Simulation summary

At the r2SCAN+rVV10 level, HfSeH2 (#166) (-1% (0001) biaxial strain) shows a volume of 12.5 Å³/atom.